DFT results

Calculations on CaCN2 (calcium cyanamide) in P6_3/mmc with EV93 yield a direction-averaged hole mass m_h (harmonic mean) of 0.922 m_0. Calculations on TlFeF6 in R-3 with r2SCAN (remark: doubtful) yield a direction-averaged hole mass m_h (harmonic mean) of 1.856 m_0. Calculations on Rb3AlF6 in I4/mmm with HSE06 (remark: doubtful) yield a direction-averaged hole mass m_h (harmonic mean) of 7.457 m_0. Calculations on Hf2FePdP2 in P-4m2 with LDA yield a direction-averaged hole mass m_h (harmonic mean) of 0.845 m_0. With r2SCAN, we obtain for KSnH in P2_1/m a direction-averaged hole mass m_h (harmonic mean) of 0.494 m_0, a G_VRH of 10.39 GPa, a Young's modulus E in the Hill approximation of 25.78 GPa, a Poisson's ratio ν_H in the Hill approximation of 0.241 and a polycrystalline longitudinal sound velocity of 3.080 km s⁻¹. Calculations on BaCaCdP2 in Cmc2_1 (keeping the BaCaZnP2 lattice) with PBEsol+D3 yield a direction-averaged hole mass m_h (harmonic mean) of 0.303 m_0. Calculations on PF3 (trifluorophosphine) in Ama2 (+1.5% (100) biaxial strain, out-of-plane dimension fixed) with PBEsol+D3 (remark: doubtful) yield a direction-averaged hole mass m_h (harmonic mean) of 6.323 m_0. With GAM, we obtain for Li3Sc3Pd2PtSi3 in Imm2 (remark: doubtful) a direction-averaged hole mass m_h (harmonic mean) of 0.326 m_0.